First-principles data

CdSc2O4 (Fd-3m), on the lattice of CdIn2O4 / PBE / Hill-averaged Poisson ratio 0.256 / vL (polycrystal) 6.276 km s⁻¹ / polycrystalline transverse sound velocity 3.593 km s⁻¹ / Debye temperature ΘD from the average sound velocity 487.2 K